## Si(001)-(2×1) surface terminated with hydrogen except at the reaction site, band of the twist of GeH2 bonded to two Ge (one mode per cell) at the reacting site after the step Ge2H6(g) → Ge2H5* + H* (at the two atoms of one dimer (bare Ge and bare Ge)), cell area 2.4 nm²
PBEsol results
remark: not checked against measurements; the product may have lower forms
infrared intensity (per cell, field normal to the surface): 4.0 km/mol

## clean Ir(111), band of the bend of IrH bonded to 9 Ir (2 modes per cell) at the reacting site after the step OH* → O* + H* (earlier: OH is adsorbed alone), cell area 1.0 nm²
r2SCAN+rVV10 results
remark: not checked against measurements; the product may have lower forms
infrared intensity (per cell, field normal to the surface): 0.0 km/mol

## alpha-cristobalite SiO2 (101) surface carrying 4.9 × 10¹⁴ single silanols/cm², band of the O-H stretch of weakly hydrogen-bonded OH bonded to Si (the lower in wavenumber of 2 such; one mode per cell) at the reacting site before the step Zr-O-H* + HfCl4 → Zr-O-HfCl3* + HCl (earlier: ZrCl4 binds at O-H and loses Cl as HCl, then H2O replaces the grafted group's Cl with OH, releasing HCl (three times)), cell area 1.6 nm²
r2SCAN+rVV10 results
remark: not checked against measurements
infrared intensity (per cell, field normal to the surface): 16 km/mol

## NH2/NH-terminated β-Si3N4(10-10) (4.5 NH2 nm⁻², 4.5 NH nm⁻²), band of the antisymmetric N-H stretch of weakly hydrogen-bonded NH2 bonded to Si (one mode per cell) at the reacting site after the step N-H* + Hf(NMe2)4 → N-Hf(NMe2)3* + HNMe2, cell area 1.3 nm²
rev-vdW-DF2 results
remark: not checked against measurements; the product may have lower forms
infrared intensity (per cell, field normal to the surface): 0.2 km/mol

## clean Mo(110), band of the antisymmetric Si-C stretch of CH3 bonded to Mo and Si (one mode per cell) at the reacting site before the step F* + SiMe3* → SiMe3F (earlier: SiMe3F dissociates at its bond to F), cell area 1.1 nm²
rev-vdW-DF2 results
remark: not checked against measurements
infrared intensity (per cell, field normal to the surface): 0.0 km/mol

## a-InGaZnO4 terminated by OH at an areal density of 6.9 nm⁻², band of the skeletal bend at Al bonded to C and three O (mixed with the Ga-O stretch of O bonded to Al, Ga and Zn; the higher in wavenumber of 2 such; one mode per cell) at the reacting site before the step O-AlMe(OiPr)* + H2O → O-Al(OH)(OiPr)* + CH4 (earlier: AlMe2(OiPr) monomer binds at O-H and loses Me as CH4), cell area 1.2 nm²
r2SCAN+rVV10 results
remark: not checked against measurements; one small patch, and a learned potential made the glass; less sure, as it couples to atoms that were held
infrared intensity (per cell, field normal to the surface): 52 km/mol

## m-HfO2(-111) surface without adsorbates, band of the antisymmetric C-H stretch of CH3 bonded to Si (3 modes per cell) at the reacting site after the step SiMe2(NMe2)2 → SiMe2(NMe2)* + NMe2*, cell area 1.3 nm²
PBEsol results
remark: not checked against measurements; the product may have lower forms
infrared intensity (per cell, field normal to the surface): 2.0 km/mol

## clean Ru(0001), band of the symmetric Ru-F stretch of F bonded to three Ru (one mode per cell) at the reacting site before the step F* + SiF3* → SiF4 (earlier: SiF4 dissociates at its bond to F), cell area 1.0 nm²
PBEsol results
remark: not checked against measurements
infrared intensity (per cell, field normal to the surface): 2.6 km/mol